Computed values

According to hybrid DFT (HSE06), TiSi2O6 (space group C222) (on the lattice of GeSi2O6) has a calculated minimum direct energy gap of 6.381 eV.
At the DFT (PBE) level, Hf4 S1 Se7 (space group Cm) (+2.4% biaxial strain in the (100) plane) shows a calculated minimum direct energy gap of 0.496 eV.
According to HSE06@PBE, Ge1 O2 (space group C222_1) (+2% biaxial strain in the (001) plane) has a calculated minimum direct energy gap of 5.301 eV. Measurements on unstrained Ge1 O2 (rutile, P42/mnm) find an optical gap of 5.35 eV (direct-allowed transition).
According to TPSS, 4H-SiC (space group P63mc) (started as P63mc (form 1)) has a calculated minimum direct energy gap of 3.305 eV. Measurements on SiC (3C, F-43m) find a smallest direct gap of 6.0 eV (298 K).
At the WC level, Cu2GaAlO4 (space group P-3m1) shows a calculated minimum direct energy gap of 2.155 eV.
At the HSE06@PBE level, β-Ge3N4 (space group P63/m) (-1.6% uniaxial strain along [0001]) shows a calculated minimum direct energy gap of 3.296 eV.
According to SCAN, Hf2 S2 Se6 Ti1 Zr1 (space group Cm) has a calculated minimum direct energy gap of 0.245 eV.
According to PBE0@PBE, O3 P1 Tl1 (space group P-42_1c) has a calculated minimum direct energy gap of 5.284 eV.
At the DFT (PBE) level, In2GeSiO7 (space group Cm) shows a calculated minimum direct energy gap of 2.240 eV.
According to GW (G0W0 from PBE), cubic CdS (space group F-43m) (+0.75% biaxial strain in the (111) plane) has a calculated minimum direct energy gap of 1.869 eV. In the lab, unstrained CdS (sphalerite, F-43m) shows a band gap of 2.42 eV (298 K).
At the HSE06@PBE level, a sheet of Al1 As2 Br2 Nb1 (-1.6% biaxial strain in its plane) shows a calculated minimum direct energy gap of 1.250 eV.
At the HSE06@PBE level, KRbSn2O3 (space group R-3m) (-0.8% biaxial strain in the (0001) plane) shows a calculated minimum direct energy gap of 1.499 eV.
At the DFT (r2SCAN) level, In1 N2 Sc1 (space group R-3m) shows a calculated minimum direct energy gap of 3.109 eV.
At the HSE06@PBE level, Hf1 S2 (space group P4_2/nmc) shows a calculated minimum direct energy gap of 1.737 eV.
At the DFT (PBEsol) level, CdI2-type SnSe2 shows a calculated minimum direct energy gap of 0.733 eV. In the lab, it shows a smallest direct gap of 1.97 eV (CdI2 type, single crystal, 77 K, allowed direct transitions, optical absorption edge).
At the PBE+D4 level, CuBr-IV (space group P4/nmm) shows a calculated minimum direct energy gap of 0.917 eV. Measurements on CuBr (γ, cubic, F-43m) find a band gap of 3.08 eV (direct, at low temperature).